Calculated properties

r²SCAN+rVV10//PBE0-D3(BJ) run on gas-phase reaction cyclo[C(CH2CH3)(SiI3)CHCHCHCH] → cyclo[C(CHCH3)CHCHCHCH] + SiHI3 (remark: the same calculation in ωB97M-V missed its lab check on main-group barriers) finished: activation enthalpy at 298 K (one step) = 266.9 kJ/mol